transition-state theory on r²SCAN+rVV10 gives the reaction Si-CH3 + H2O → Si-OH + CH4 of one molecule with one Si-CH3 bond in amorphous hydrogenated silicon carbonitride (a-SiCN:H) containing 39 at.% hydrogen (Si₃₆N₂₂C₂₈H₅₄ model) (at one 1.85 Å bond picked for a low product, with the attacked Si bonded to 2 N and 2 C, and the leaving C to 3 H and 1 Si at angles of 108°, 110° and 114° to the bond) (remark: not checked against measurements; the glass is a bond-switching model; no tunnelling or back reaction) a log₁₀ A (pre-exponential factor A in s⁻¹, with zero-point correction, 25 °C) of 13.3, a decadic logarithm of the rate coefficient in s⁻¹ for a molecule in the site neighbouring the bond at 400 °C of -10.0, a common logarithm of the rate per bond in s⁻¹ at sorption equilibrium with 1 bar of gas at 400 °C of -13.7, a log₁₀ A (pre-exponential factor A in s⁻¹, with zero-point correction, 400 °C) of 12.2, a decadic logarithm of the rate coefficient in s⁻¹ for a molecule in the site neighbouring the bond at 900 °C of -0.9 and a common logarithm of the rate per bond in s⁻¹ at sorption equilibrium with 1 bar of gas at 900 °C of -5.6.
a mean-field microkinetic model on optB88-vdW//rev-vdW-DF2 (worse than guessing on published processes) gives thermal ALD of Mo on Mo(110) from Mo(acac)3, then CH3CH2I, then H2 (doses: 10 Pa for 2 s then 100 Pa for 10 s then 100 Pa for 10 s, with 5 s purges, acac: acetylacetonate) (remark: this model missed its lab check; the precursor already loosens a ligand as it lands; the model has no sink for the precursor's carbon, so any that stays limits growth; no growth of Mo, with solid C favoured; that may be false, as this functional puts deposition too far uphill) a net growth per cycle of molybdenum at a deposition temperature of 100 °C of 0.00 atoms/nm², a net growth per cycle of molybdenum at a deposition temperature of 200 °C of 0.00 atoms/nm², a net growth per cycle of molybdenum at a deposition temperature of 300 °C of 0.00 atoms/nm² and a net growth per cycle of molybdenum at a deposition temperature of 400 °C of 0.00 atoms/nm².
HSE06 (partly with r²SCAN force constants) + T-matrix and Boltzmann transport predicts that interstitial Li in zinc-blende InP (F-43m) (charge +1, no free-carrier scattering, 1e20 defects/cm³, 300 K, relaxation-time approximation) (remark: the same calculation in r2SCAN missed its lab check on dopants that give free carriers; the defect's scattering is probably a little low) has a frequency below which phonons contribute 50% of κ_L of 1.4 THz and a MFP at the 50% point of the phonon thermal conductivity accumulation function of 740 nm.
r²SCAN predicts that interstitial H in HfSiO₄ (I4₁/amd) (charge +1, C1 symmetry, local vibrational mode: the highest of 4, mainly a stretch of O-H) (remark: rough, as the stretch pulls hard on its neighbours) has a change in harmonic wavenumber upon deuteration at the defect's H site of -866.5 1/cm, a ν(H)/ν(D) (harmonic, H → D at the defect) of 1.373 and a Δω_harm (¹⁶O → ¹⁸O at an O site 1.00 Å from the defect H) of -10.4 1/cm.
r²SCAN with spin–orbit coupling predicts that intermetallic SrAu₅ (P6/mmm) (remark: not checked against measurements) has a ħ²ω_p² (Drude, E ∥ a) of 19.3 eV² and a squared Drude plasma frequency (ħω_p)² along c of 52.0 eV².
r²SCAN (VASP) predicts that Al replacing Ga at the coherent twin interface with (111) twin plane in gallium phosphide (GaP) (F4̄3m) (a rotation twin, charge 0) (remark: not checked against measurements; no larger than its uncertainty) has a change in the fault energy per 1% of sites (of the Ga sites, estimated for a dilute random solution) of -0.1 mJ/m².
r²SCAN predicts that an O atom (of a hydroxyl; neighbours Zn at 1.96 Å (which has 4 O), Zn at 2.10 Å (4 O), Zn at 2.20 Å (5 O); H at 0.966 Å; 0.97 Å from the defect) at interstitial H (charge -1; as a hydroxyl; nearest metals Zn at 2.5 Å, Zn at 2.5 Å, Zn at 2.7 Å, Zn at 3.2 Å and Zn at 3.6 Å) in amorphous InGaZnO4 of low density (5.53 g/cm³) (remark: not checked against measurements; a learned potential made the glass; it may ionize in a larger cell; metals trap two of the electrons, and in HSE06 such forms are almost never as stable as charge +1; includes a lasting rearrangement of the glass; without the cell's charged background, about 0.2 eV higher per unit of positive charge; with the core hole its sign may differ) has an initial-state oxygen 1s core-electron binding energy minus its mean value in the film without defects of 0.20 eV and an initial-state oxygen 1s core-electron binding energy minus that of the same atom without the defect of 0.20 eV.
CCSD(T)//ωB97X-D3(BJ) gives the gas-phase ion-pair formation e⁻ + MeCH=NH → CH3CHN⁺ (rearranged) + H⁻ + e⁻ (parent molecule: ethanimine) (remark: not checked against measurements) a reaction threshold energy from thermochemistry at 0 K of 9.55 eV.
HSE gives an Al dopant on a Hf site adjacent to a C dopant on an O site in hafnium zirconium oxide (HfZrO₄) (Pc) (an ordered alloy, in its lowest form at each charge) (remark: not checked against measurements) a variation in defect formation energy with Fermi level at the top of the valence band, charge state +3, isotropic volume change of -1.5% of 86 meV, a variation in defect formation energy with Fermi level at the top of the valence band, charge state +3, isotropic volume change of +1.5% of -110 meV, a change in defect formation energy at -2% biaxial strain in the (001) plane for charge state +3, with the Fermi level at the VBM of 197 meV, a change in defect formation energy at +2% biaxial strain in the (001) plane for charge state +3, with the Fermi level at the VBM of -350 meV, a change in defect formation energy at -1% strain under uniaxial stress along [100], charge state +3, Fermi level at the VBM of 80 meV and a change in defect formation energy at +1% strain under uniaxial stress along [100], charge state +3, Fermi level at the VBM of -80 meV.
r²SCAN predicts that vacant O site near the boundary between non-crystalline SiO₂ and non-crystalline InGaZnO₄ (2.2 Å into the amorphous InGaZnO4 from interface 1, total charge +2, reaction: H in the O vacancy + H on a nearby anion → the vacancy + H2) (remark: one path at one site in one model; not checked against measurements) has an E_a,fwd of 1.16 eV, a backward barrier of 0.40 eV and a reaction energy ΔE_r (E_FS − E_IS) of 0.76 eV.
r²SCAN+rVV10//rev-vdW-DF2 predicts that MeCpH adsorbed on Ir(211) (MeCpH: 1-methylcyclopentadiene) (remark: the same calculation in rev-vdW-DF2 missed its lab check on binding energies) has a harmonic Gibbs free energy of adsorption at 10 Pa and 200 °C of -2.39 eV, a harmonic Gibbs free energy of adsorption at 10 Pa and 300 °C of -2.09 eV and a harmonic Gibbs free energy of adsorption at 10 Pa and 400 °C of -1.79 eV.
rev-vdW-DF2 predicts that SiH₂I₂ adsorbed on the Si-terminated CoSi₂(111) surface (remark: this method missed its lab check on binding energies) has a harmonic Gibbs free energy of adsorption at 10 Pa and 200 °C of 0.76 eV, a harmonic Gibbs free energy of adsorption at 10 Pa and 300 °C of 1.01 eV and a harmonic Gibbs free energy of adsorption at 10 Pa and 400 °C of 1.26 eV.